When a neutral Pt vacancy (8-fold site) in Nb4Pt5Ge5 (C2) (28-atom cell, from the pure elements) is calculated with revTPSS (remark: doubtful: it includes the strain energy of another functional's geometry), the defect formation energy is 2.53 eV.